Computed values

formula	method	remark	Kubo-Greenwood resistivity at 300 K [μΩ cm]
non-crystalline Ni-Ir-Ta (39 at.% Ir and 9 at.% Ta, balance Ni)	r²SCAN	a learned potential made the glass; some cells are partly ordered	102
amorphous Mo49Si29Al22	r²SCAN	a learned potential made the glass	215
amorphous Zr53B25Nb22	r²SCAN	a learned potential made the glass	170
non-crystalline Ni-Si-Mg (23 at.% Si and 16 at.% Mg, balance Ni)	r²SCAN	a learned potential made the glass	122
non-crystalline Mo-B-W (40 at.% B and 6 at.% W, balance Mo)	r²SCAN	a learned potential made the glass	155
glassy Ta-N (29 at.% N, balance Ta)	r²SCAN	a learned potential made the glass; some cells are partly ordered	217
amorphous Ta40Ti36Si24	r²SCAN	a learned potential made the glass	202
non-crystalline Mo-B-Si (28 at.% B and 10 at.% Si, balance Mo)	r²SCAN	a learned potential made the glass	156